Relaxed structures from a DFT study of interstitial C at the Si core of the 90° Shockley partial in SiC (F-43m)

They can include metastable forms and reference structures, such as a clean host or a free molecule. Learned potentials proposed many of the starting structures, and made any amorphous part.

The defect in the dipole's cell (C289Si288), relaxed in r2SCAN:
577
Lattice="15.0888 -15.1411 0.0158 16.9147 15.1411 -0.0209 0 0 12.3218" pbc="T T T"
C 12.053 -10.419 0.013
Si 13.834 -9.781 0.011
C 8.445 -7.883 0.023
C 13.824 -7.886 0.01
Si 15.607 -7.254 0.007
Si 10.244 -7.246 0.012
C 15.647 -5.364 0.007
C 20.928 -5.377 0.006
C 10.277 -5.338 0.006
Si 22.702 -4.786 0.022
Si 6.638 -4.662 0.03
Si 12.092 -4.722 0.008
Si 17.433 -4.731 0.004
C 22.756 -2.9 0.023
C 27.849 -2.921 0.008
C 12.197 -2.83 0.005
C 17.541 -2.843 0
C 6.612 -2.749 0.038
Si 2.897 -2.189 0.01
Si 14.032 -2.204 0.003
C 2.631 -0.301 0.021
C 14.279 -0.319 0.001
Si 0.817 0.323 0
Si 10.81 0.371 0.006
C 16.266 2.209 -0.004
C 27.266 2.154 0.006
Si 18.072 2.844 -0.006
Si 29.042 2.826 -0.005
C 12.838 4.73 0.002
C 18.149 4.735 0.001
C 23.548 4.683 0.031
Si 25.351 5.331 0.008
Si 14.611 5.36 0.001
Si 19.949 5.36 0.006
C 9.338 7.232 -0.002
C 14.629 7.242 0.005
C 19.973 7.261 0.004
Si 11.102 7.844 0.018
Si 16.398 7.883 0
Si 21.766 7.902 0.011
C 11.083 9.708 0.047
C 16.368 9.772 -0.003
C 21.756 9.811 0.002
Si 12.83 10.35 0.005
Si 18.136 10.412 -0.006
C 18.045 12.302 -0.015
Si 14.475 12.904 -0.017
Si 23.542 2.757 0.066
Si 24.526 -2.325 0.17
C 9.07 -0.286 0.217
C 25.058 -0.502 0.607
C 26.592 -0.497 1.316
C 13.051 -12.939 1.546
Si 14.811 -12.296 1.549
C 14.736 -10.408 1.549
C 20.023 -10.352 1.533
Si 16.502 -9.769 1.547
C 16.49 -7.883 1.546
C 21.774 -7.879 1.538
Si 23.546 -7.295 1.549
Si 18.259 -7.244 1.545
C 18.293 -5.364 1.544
Si 14.774 -4.733 1.547
Si 20.067 -4.749 1.545
C 20.152 -2.866 1.539
C 9.448 -2.82 1.535
C 14.883 -2.841 1.547
Si 11.321 -2.186 1.541
Si 16.697 -2.205 1.538
C 22.173 -0.381 1.488
C 11.647 -0.302 1.546
C 16.933 -0.319 1.522
Si 13.442 0.32 1.538
Si 18.758 0.312 1.496
Si 30.176 0.309 1.509
Si 3.496 0.357 1.545
C 3.256 2.237 1.53
C 13.615 2.208 1.534
C 18.954 2.2 1.526
C 8.383 2.327 1.532
Si 15.404 2.843 1.534
Si 20.791 2.806 1.533
Si 4.969 2.924 1.513
Si 10.181 2.899 1.53
C 15.483 4.73 1.54
C 20.843 4.711 1.543
C 26.242 4.663 1.542
C 10.202 4.759 1.537
Si 6.69 5.407 1.509
Si 11.975 5.36 1.543
Si 17.268 5.367 1.539
C 17.29 7.259 1.541
Si 13.744 7.863 1.546
Si 19.075 7.895 1.541
C 13.715 9.742 1.548
C 19.052 9.793 1.537
Si 15.466 10.391 1.536
Si 20.838 10.443 1.538
C 15.377 12.278 1.523
Si 17.118 12.929 1.522
C 16.893 14.82 1.513
Si 11.131 -9.809 1.555
C 11.132 -7.895 1.555
Si 12.93 -7.259 1.552
Si 7.547 -7.235 1.567
C 12.97 -5.359 1.553
C 23.544 -5.447 1.558
C 7.561 -5.31 1.565
Si 25.294 -4.842 1.625
Si 9.383 -4.702 1.553
C 3.852 -2.797 1.557
Si 21.927 -2.271 1.553
Si 26.969 -2.333 1.554
Si 5.657 -2.135 1.565
C 5.388 -0.241 1.573
Si 26.267 2.725 1.553
Si 22.652 5.33 1.569
C 11.983 7.227 1.555
C 22.669 7.252 1.554
C 25.266 -2.998 1.714
Si 8.545 0.527 1.685
C 24.382 2.106 1.657
Si 23.921 0.232 1.869
C 29.28 -0.34 3.008
Si 21.34 0.27 3.017
Si 27.402 0.261 2.962
C 15.712 -12.927 3.086
Si 17.458 -12.282 3.089
C 12.049 -10.428 3.092
C 17.39 -10.398 3.086
Si 13.831 -9.785 3.088
Si 19.142 -9.75 3.082
C 8.445 -7.893 3.104
C 13.824 -7.891 3.089
C 19.128 -7.88 3.083
Si 10.244 -7.251 3.101
Si 15.606 -7.256 3.086
Si 20.892 -7.268 3.08
C 15.648 -5.367 3.085
C 20.904 -5.412 3.084
C 10.273 -5.34 3.104
Si 22.671 -4.845 3.091
Si 12.087 -4.719 3.097
Si 17.432 -4.731 3.082
Si 6.662 -4.644 3.104
C 22.679 -3.019 3.088
C 27.852 -2.907 3.101
C 12.177 -2.817 3.103
C 17.538 -2.845 3.078
C 6.663 -2.67 3.111
Si 2.882 -2.194 3.085
Si 8.622 -2.16 3.082
Si 14.025 -2.201 3.089
Si 19.327 -2.22 3.075
C 2.64 -0.301 3.07
C 14.269 -0.314 3.088
C 19.546 -0.333 3.053
Si 0.828 0.324 3.062
Si 10.894 0.34 3.12
Si 16.089 0.321 3.071
C 11.003 2.227 3.075
C 16.272 2.209 3.071
C 21.655 2.157 3.095
C 27.241 2.159 3.065
C 5.803 2.368 3.075
Si 12.782 2.849 3.079
Si 18.078 2.84 3.069
Si 29.03 2.815 3.06
Si 7.54 2.993 3.068
C 12.839 4.728 3.084
C 18.153 4.735 3.077
C 23.544 4.679 3.131
C 7.566 4.828 3.06
Si 25.351 5.323 3.091
Si 9.337 5.396 3.075
Si 14.613 5.359 3.081
Si 19.953 5.359 3.082
C 9.338 7.248 3.08
C 14.628 7.241 3.085
C 19.977 7.265 3.082
Si 11.107 7.842 3.101
Si 16.397 7.881 3.081
Si 21.774 7.906 3.088
C 11.093 9.695 3.128
C 16.365 9.77 3.077
C 21.769 9.831 3.082
Si 12.83 10.354 3.094
Si 18.132 10.409 3.074
C 18.037 12.299 3.063
Si 14.469 12.913 3.055
C 9.141 -0.314 3.161
Si 6.026 0.524 3.194
Si 23.53 2.756 3.186
Si 24.36 -2.349 3.267
C 23.846 -0.515 3.731
C 22.306 -0.501 4.402
Si 8.103 0.522 4.391
C 26.735 -0.384 4.547
C 13.034 -12.943 4.621
Si 14.802 -12.302 4.625
C 14.731 -10.412 4.628
C 20.019 -10.351 4.633
Si 11.151 -9.791 4.636
Si 16.497 -9.771 4.625
C 11.146 -7.89 4.636
C 16.487 -7.885 4.626
C 21.772 -7.866 4.625
Si 12.938 -7.257 4.631
Si 23.546 -7.281 4.637
Si 7.547 -7.238 4.644
Si 18.255 -7.246 4.622
C 12.98 -5.361 4.629
C 18.288 -5.37 4.623
C 23.546 -5.428 4.644
C 7.556 -5.308 4.646
Si 20.061 -4.761 4.621
Si 9.378 -4.688 4.65
Si 14.78 -4.733 4.625
C 20.138 -2.888 4.619
C 3.815 -2.827 4.626
C 14.892 -2.843 4.622
Si 21.91 -2.327 4.61
Si 26.964 -2.275 4.632
Si 16.701 -2.204 4.618
Si 5.586 -2.147 4.633
C 16.932 -0.317 4.61
Si 3.421 0.341 4.633
Si 13.456 0.332 4.647
Si 18.738 0.317 4.597
Si 30.153 0.306 4.566
C 3.242 2.233 4.62
C 13.636 2.217 4.619
C 18.943 2.206 4.613
C 8.42 2.339 4.582
Si 15.421 2.846 4.615
Si 20.771 2.82 4.62
Si 26.337 2.803 4.639
Si 4.959 2.922 4.625
Si 10.187 2.907 4.612
C 15.49 4.733 4.62
C 20.836 4.72 4.627
C 26.278 4.705 4.626
C 10.209 4.769 4.611
Si 6.684 5.421 4.606
Si 11.98 5.369 4.627
Si 17.272 5.365 4.619
C 11.986 7.233 4.638
C 17.29 7.256 4.62
C 22.665 7.257 4.634
Si 13.748 7.865 4.627
Si 19.071 7.887 4.622
C 13.719 9.739 4.627
C 19.041 9.782 4.616
Si 15.466 10.395 4.616
Si 20.821 10.423 4.618
C 15.375 12.284 4.601
Si 17.116 12.931 4.6
C 16.89 14.823 4.574
Si 25.304 -4.828 4.683
C 25.281 -2.976 4.739
C 9.42 -2.763 4.668
Si 11.316 -2.169 4.662
C 5.178 -0.275 4.66
C 11.627 -0.282 4.697
C 24.555 2.139 4.742
Si 22.646 5.34 4.651
Si 24.989 0.257 4.954
C 7.777 -0.291 6.03
Si 21.513 0.261 6.046
Si 8.323 -2.153 6.129
C 19.634 -0.335 6.098
C 29.363 -0.342 6.124
Si 16.102 0.322 6.149
Si 27.569 0.26 6.081
C 21.687 2.159 6.137
C 5.856 2.269 6.147
Si 7.569 2.954 6.123
C 7.566 4.806 6.136
C 18.034 12.297 6.146
Si 14.476 12.905 6.143
C 15.698 -12.927 6.166
Si 17.442 -12.28 6.167
C 12.054 -10.423 6.176
C 17.385 -10.392 6.166
Si 13.835 -9.783 6.172
Si 19.134 -9.727 6.16
C 8.445 -7.886 6.185
C 13.826 -7.89 6.171
C 19.131 -7.856 6.162
Si 10.247 -7.253 6.176
Si 15.608 -7.255 6.168
Si 20.9 -7.24 6.163
C 15.65 -5.365 6.166
C 20.927 -5.37 6.167
C 10.283 -5.345 6.171
Si 22.702 -4.783 6.183
Si 6.604 -4.699 6.182
Si 12.1 -4.727 6.17
Si 17.435 -4.73 6.163
C 22.756 -2.898 6.184
C 27.85 -2.919 6.168
C 6.524 -2.806 6.178
C 12.21 -2.836 6.167
C 17.544 -2.841 6.158
Si 2.877 -2.196 6.172
Si 14.046 -2.203 6.164
Si 19.34 -2.217 6.151
C 2.607 -0.308 6.173
C 14.313 -0.319 6.16
Si 0.804 0.321 6.155
Si 6.014 0.37 6.186
C 16.278 2.211 6.156
C 27.266 2.154 6.167
C 11.073 2.347 6.153
Si 18.078 2.844 6.154
Si 23.542 2.756 6.227
Si 29.042 2.824 6.156
Si 12.826 2.897 6.159
C 18.152 4.734 6.161
C 23.547 4.682 6.192
C 12.865 4.763 6.165
Si 25.351 5.328 6.17
Si 9.337 5.392 6.151
Si 14.628 5.377 6.163
Si 19.949 5.356 6.167
C 9.338 7.245 6.158
C 14.637 7.254 6.166
C 19.967 7.254 6.165
Si 11.104 7.851 6.18
Si 16.402 7.887 6.161
Si 21.757 7.888 6.172
C 11.084 9.714 6.208
C 16.366 9.774 6.157
C 21.734 9.789 6.162
Si 12.831 10.353 6.167
Si 18.131 10.409 6.156
Si 24.527 -2.324 6.331
Si 10.928 0.497 6.277
C 25.059 -0.501 6.768
Si 8.827 0.511 7.308
C 26.593 -0.496 7.477
C 9.419 -2.741 7.632
C 22.172 -0.38 7.649
C 8.443 2.325 7.628
C 13.048 -12.94 7.708
Si 14.807 -12.297 7.71
C 14.735 -10.408 7.711
C 20.014 -10.344 7.684
Si 11.132 -9.811 7.718
Si 16.5 -9.768 7.708
C 11.135 -7.896 7.717
C 16.49 -7.882 7.707
C 21.769 -7.865 7.698
Si 12.934 -7.262 7.713
Si 23.544 -7.289 7.712
Si 7.548 -7.231 7.727
Si 18.258 -7.242 7.705
C 12.977 -5.364 7.712
C 18.293 -5.362 7.705
C 23.544 -5.442 7.72
C 7.556 -5.298 7.718
Si 9.376 -4.669 7.685
Si 14.779 -4.733 7.708
Si 20.068 -4.746 7.707
C 20.152 -2.863 7.701
C 3.825 -2.814 7.72
C 14.893 -2.842 7.705
Si 21.927 -2.27 7.714
Si 26.969 -2.332 7.716
Si 11.348 -2.16 7.686
Si 16.705 -2.203 7.698
Si 5.606 -2.141 7.736
C 5.27 -0.256 7.742
C 11.768 -0.303 7.727
C 16.948 -0.317 7.683
Si 3.447 0.347 7.709
Si 13.512 0.324 7.709
Si 18.766 0.313 7.657
Si 30.174 0.309 7.671
C 3.239 2.236 7.685
C 13.648 2.217 7.698
C 18.959 2.202 7.689
Si 26.268 2.725 7.715
Si 15.425 2.849 7.699
Si 20.793 2.807 7.695
Si 4.95 2.931 7.667
Si 10.197 2.949 7.684
C 15.494 4.736 7.702
C 20.845 4.711 7.705
C 26.243 4.663 7.704
C 10.215 4.797 7.698
Si 22.654 5.33 7.731
Si 6.681 5.425 7.668
Si 11.987 5.38 7.704
Si 17.274 5.369 7.702
C 11.989 7.242 7.717
C 17.291 7.259 7.702
C 22.669 7.254 7.714
Si 13.749 7.872 7.708
Si 19.073 7.892 7.704
C 13.717 9.748 7.71
C 19.044 9.787 7.699
Si 15.467 10.394 7.699
Si 20.825 10.431 7.702
C 15.376 12.279 7.686
Si 17.116 12.93 7.686
C 16.888 14.821 7.674
Si 25.295 -4.839 7.786
C 24.382 2.107 7.819
C 25.267 -2.996 7.876
Si 23.921 0.232 8.03
C 9.134 -0.278 8.995
Si 27.403 0.262 9.125
C 15.706 -12.926 9.248
Si 17.451 -12.28 9.248
C 17.388 -10.396 9.246
Si 19.139 -9.746 9.24
C 19.127 -7.876 9.244
Si 15.608 -7.256 9.248
Si 20.892 -7.266 9.244
C 15.649 -5.366 9.247
C 20.904 -5.41 9.248
C 10.268 -5.312 9.242
Si 12.091 -4.715 9.248
Si 17.433 -4.731 9.245
C 12.189 -2.82 9.244
C 17.539 -2.844 9.242
Si 14.038 -2.197 9.244
Si 19.328 -2.219 9.239
Si 8.614 -2.098 9.208
C 2.613 -0.302 9.242
C 19.548 -0.332 9.218
C 29.28 -0.339 9.172
Si 0.817 0.323 9.23
Si 10.891 0.342 9.227
Si 16.112 0.322 9.24
Si 21.342 0.271 9.18
C 11.013 2.234 9.213
C 16.28 2.211 9.239
C 27.242 2.16 9.227
C 5.782 2.399 9.21
Si 18.083 2.843 9.235
Si 29.031 2.815 9.223
Si 12.785 2.851 9.232
Si 7.545 2.984 9.157
C 12.843 4.732 9.242
C 18.156 4.736 9.24
C 7.564 4.828 9.195
Si 9.335 5.402 9.233
Si 14.615 5.361 9.241
Si 19.955 5.361 9.245
C 14.63 7.243 9.246
C 9.337 7.254 9.243
C 19.979 7.267 9.243
Si 16.398 7.882 9.242
C 16.365 9.77 9.239
C 21.77 9.835 9.241
Si 18.132 10.408 9.238
C 18.036 12.297 9.229
Si 14.47 12.914 9.218
C 12.05 -10.428 9.254
Si 13.832 -9.785 9.251
C 8.445 -7.883 9.264
C 13.825 -7.891 9.251
Si 10.242 -7.236 9.253
Si 22.671 -4.844 9.254
Si 6.662 -4.628 9.262
C 22.679 -3.018 9.25
C 27.852 -2.906 9.264
C 6.661 -2.658 9.255
Si 2.88 -2.193 9.258
C 14.315 -0.314 9.257
Si 5.96 0.544 9.285
C 21.656 2.159 9.258
Si 23.531 2.758 9.348
C 23.545 4.683 9.293
Si 25.352 5.328 9.252
Si 11.107 7.845 9.263
Si 21.775 7.91 9.25
C 11.093 9.697 9.291
Si 12.83 10.356 9.256
Si 24.36 -2.348 9.429
C 23.847 -0.514 9.892
Si 8.047 0.582 10.165
C 22.306 -0.501 10.565
C 26.735 -0.384 10.709
Si 30.154 0.306 10.732
C 8.409 2.35 10.669
Si 10.165 2.891 10.739
C 16.89 14.823 10.745
C 13.036 -12.942 10.785
Si 14.804 -12.302 10.789
C 14.732 -10.411 10.792
C 20.018 -10.342 10.789
Si 11.149 -9.785 10.795
Si 16.499 -9.771 10.789
C 11.143 -7.879 10.791
C 16.488 -7.885 10.789
C 21.776 -7.876 10.786
Si 12.937 -7.252 10.79
Si 23.546 -7.285 10.8
Si 7.548 -7.224 10.806
Si 18.256 -7.248 10.785
C 12.976 -5.357 10.788
C 18.288 -5.37 10.786
C 23.546 -5.43 10.807
C 7.562 -5.29 10.803
Si 20.061 -4.762 10.785
Si 25.303 -4.829 10.845
Si 9.38 -4.663 10.794
Si 14.777 -4.731 10.787
C 20.138 -2.889 10.782
C 3.845 -2.812 10.792
C 14.889 -2.842 10.785
C 9.451 -2.745 10.78
Si 21.909 -2.327 10.772
Si 26.963 -2.275 10.794
Si 11.325 -2.174 10.793
Si 16.7 -2.203 10.782
Si 5.638 -2.107 10.805
C 11.634 -0.294 10.796
C 16.936 -0.317 10.782
C 5.176 -0.246 10.794
Si 3.423 0.348 10.79
Si 13.45 0.327 10.786
Si 18.74 0.317 10.764
C 3.238 2.239 10.776
C 13.62 2.211 10.779
C 18.944 2.207 10.778
Si 15.41 2.844 10.778
Si 20.772 2.822 10.783
Si 26.338 2.805 10.8
Si 4.953 2.936 10.77
C 15.486 4.731 10.781
C 20.838 4.723 10.79
C 26.279 4.709 10.786
C 10.208 4.759 10.766
Si 22.647 5.345 10.813
Si 6.691 5.405 10.758
Si 11.974 5.361 10.783
Si 17.27 5.365 10.781
C 11.985 7.228 10.798
C 17.291 7.257 10.782
C 22.668 7.265 10.795
Si 13.746 7.862 10.787
Si 19.075 7.892 10.783
C 13.719 9.737 10.789
C 19.05 9.788 10.778
Si 15.466 10.394 10.778
Si 20.834 10.438 10.781
C 15.375 12.284 10.764
Si 17.117 12.931 10.764
C 25.281 -2.977 10.901
C 24.556 2.141 10.904
Si 24.99 0.258 11.115
C 7.768 -0.203 11.753
Si 21.513 0.261 12.209
Si 27.568 0.261 12.243
Si 7.565 2.912 12.25
C 15.705 -12.926 12.33
Si 17.451 -12.279 12.329
C 17.39 -10.392 12.329
Si 19.14 -9.731 12.324
C 19.134 -7.86 12.326
Si 20.904 -7.249 12.324
Si 19.338 -2.218 12.313
Si 8.505 -2.086 12.306
C 19.634 -0.336 12.263
C 29.362 -0.343 12.287
Si 16.083 0.32 12.314
Si 6.077 0.414 12.266
C 21.687 2.159 12.299
C 5.837 2.292 12.295
C 10.985 2.25 12.302
Si 12.768 2.853 12.314
C 7.575 4.776 12.295
Si 9.338 5.375 12.306
